DFT results

* TaMo₂B₂ (P4/mbm): r2SCAN meta-GGA absorption of a small sphere in water (400 to 700 nm) 12 μm²/μm³, absorption of a small sphere in water (700 to 1350 nm) 4.7 μm²/μm³
* Zr₄Pt (I4/m): r2SCAN meta-GGA mean Bader basin volume (Zr) 19.5 Å³, mean Bader basin volume (Pt) 27.2 Å³
* HfZrTiNi3PdAs4 (Pm): r2SCAN meta-GGA shear modulus 66.4 GPa, Young's modulus 173 GPa, Poisson ratio 0.30, density 8.47 g/cm³, hydrostatic bulk modulus 144 GPa, universal anisotropy index 0.12
* Zr₂NbSn (P4/mmm): r2SCAN meta-GGA plasma frequency 3.78 eV, rms Fermi velocity 4.18 ×10⁵ m/s, resistivity times mean free path 15.1 ×10⁻¹⁶ Ω m², lowest plasma frequency 3.43 eV, highest plasma frequency 3.94 eV, resistivity times mean free path along best axis 14.3 ×10⁻¹⁶ Ω m²
* Cs₂CuBr₄ (Pnma): r2SCAN+rVV10 electron density of states mass 11 m_e, effective density of conduction states at 300 K 8.6e+20 per cm³, distance to the next conduction band of its spin 0.00 eV, hole mass 2.0 m_e, hole density of states mass 3.3 m_e, effective density of valence states at 300 K 1.5e+20 per cm³
* SrNi₂Ge (R3̄m): r2SCAN meta-GGA shear modulus 36.1 GPa, Young's modulus 94.2 GPa, Poisson ratio 0.31, density 6.06 g/cm³, hydrostatic bulk modulus 76.6 GPa, universal anisotropy index 2.8
* LiCoGa₅ (P4/mmm): r2SCAN meta-GGA absorption of a small sphere in water (400 to 700 nm) 10 μm²/μm³, absorption of a small sphere in water (700 to 1350 nm) 3.9 μm²/μm³
* NaCuIn₂Se₄ (I4̄): r2SCAN+rVV10 field gradient Vzz (Na) 0.022 ×10²¹ V/m², field gradient's asymmetry (Na) 0.00, quadrupole coupling size (Na) 0.055 MHz, highest NQR line (Na) 0.028 MHz, field gradient Vzz (Cu) 1.87 ×10²¹ V/m², field gradient's asymmetry (Cu) 0.00
* Mg4NiCu2 (R-3m): r2SCAN meta-GGA unscreened plasma energy of free electrons 5.69 eV, least unscreened plasma energy over polarisations 4.99 eV, lowest plasmon 11.99 eV, plasmonic quality −ε1/ε2 at 633 nm 0.71, sunlight absorbed by an opaque piece 29 %, daylight through a 10 nm film 25 %
* Ag₂Mn₂Fe(PO₄)₃ (C2): HSE06 hybrid DFT computed band gap 1.87 eV
* La6FeCu2 (P21/c): r2SCAN meta-GGA electrons per atom (filled shells, Cu 3d) 9.7, band centre from the Fermi level (filled shells, Cu 3d) -3.24 eV
* LaCe₂Pd₄Si₄ (Immm): r2SCAN meta-GGA field gradient Vzz (La) -3.19 ×10²¹ V/m², field gradient's asymmetry (La) 0.63, quadrupole coupling size (La) 15.9 MHz, highest NQR line (La) 3.26 MHz
* Sc₃Zr₅N₈ (R3̄m): r2SCAN meta-GGA mean Bader charge (Sc) 1.79 e, mean Bader charge (Zr) 2.05 e, mean Bader charge (N) -1.95 e
* C₁₈H₂₀CuN₆O₁₄ (P1̄): r2SCAN+rVV10 field gradient Vzz (Cu) -8.65 ×10²¹ V/m², field gradient's asymmetry (Cu) 0.41, quadrupole coupling size (Cu) 46.0 MHz, highest NQR line (Cu) 23.6 MHz
* Ba2PtZn6Al (R-3m): r2SCAN meta-GGA elastic constant (C11) 92.1 GPa, elastic constant (C12) 55.7 GPa, elastic constant (C13) 42.4 GPa, elastic constant (C33) 74.9 GPa, elastic constant (C44) 31.8 GPa, elastic constant (C14) -15.9 GPa
* Sr3SbBO3 (P63/mmc): r2SCAN meta-GGA bulk over shear modulus 1.49, longitudinal sound speed 5.00 km/s, transverse sound speed 2.98 km/s, mean sound speed 3.30 km/s, Debye temperature 355 K, minimum lattice thermal conductivity 0.80 W/(m K)
* Rh₄Zn₃Sn (R3̄m): r2SCAN meta-GGA bulk modulus 192 GPa
* NbZnAl₂ (P4/mmm): r2SCAN meta-GGA states at the Fermi level per eV per atom of its element (Nb 4d) 0.80, states at the Fermi level per eV per atom of its element (Zn 3d) 0.013, states at the Fermi level per eV per atom of its element (Al 3p) 0.20
* NiFeF₄ (Pnc2): r2SCAN+U energy above hull 19 meV/atom, density 4.56 g/cm³
* Y₂MgVO₆ (R3̄): r2SCAN+U mean spins with what they induce (V) 1 μB
* Pd2SnO6 (C2/m), 119Sn Mössbauer spectrum: r2SCAN+rVV10 isomer shift against CaSnO3 or SnO2 (Sn) 0.45 mm/s, quadrupole splitting (Sn) -1.33 mm/s, field gradient Vzz (Sn) 16.0 ×10²¹ V/m², field gradient's asymmetry (Sn) 0.06
* Mg₁₄ZrAl (Amm2): r2SCAN meta-GGA interband ε2 (3 eV) 7.5, interband ε2 (5 eV) 1.3
* LiBaAsF6 (P312): r2SCAN meta-GGA field gradient Vzz (F) 6.85 ×10²¹ V/m², field gradient's asymmetry (F) 0.12
* C₄H₁₀N₁₀O₈P₂Zn₃ (C2/c): r2SCAN+rVV10 electrons per atom (filled shells, O 2p) 5.1, band centre from the valence band top (filled shells, O 2p) -3.46 eV, electrons per atom (filled shells, N 2p) 3.9, band centre from the valence band top (filled shells, N 2p) -5.75 eV, electrons per atom (filled shells, H 1s) 0.5, band centre from the valence band top (filled shells, H 1s) -8.29 eV